First-principles data

rev-vdW-DF2 gives litharge (PbO) (+3% [001] uniaxial strain) a lowest Γ-point phonon frequency excluding acoustic modes (imaginary reported as negative) of 80.68 cm^-1, a direction-averaged lattice contribution to the thermal conductivity at room temperature of 6.765 W/m-K, a κ<sub>L</sub> perpendicular to c at room temperature of 9.618 W/m-K, a phonon thermal conductivity along the c-axis at room temperature of 1.059 W/m-K and an average lattice thermal conductivity of the isotopically pure crystal at room temperature of 6.772 W/m-K. In the lab, unstrained PbO (phase not stated) shows a thermal conductivity of 2.9 W/(m K) (polycrystal, 311 K), a thermal conductivity of 2.8 W/(m K) (298 K) and a thermal conductivity of 2.77 W/(m K) (ceramic, 310.9 K, bulk density 7.98 g/cm3).